Formula	Symmetry	System	Method	Bulk modulus K [GPa]
Sn₂PbSi₅	P4̄2m	-	DFT-LDA	70
Cs₂O₆IBr	Cm	-	DFT (PBEsol)	21
C15 Au₂Na	-	using the Au₂Bi cell parameters	DFT (PBEsol)	64
Zr₃ScN	Cmcm	-	PET-OMat-S (machine-learned potential)	99
Ga₃AlN₄	R3̄m	-	r2SCAN meta-GGA	253
Sr₂HfTaO₆	P4/mmm	-	MACE-MPA-0 (machine-learned potential)	164
In2GaAs3	I-4m2	-	PET-OMat-S+D3(BJ) (machine-learned potential)	57
Ba₂Hf₇Se₁₆	R3̄	-	SevenNet-l3i5+D3(BJ) (machine-learned potential)	62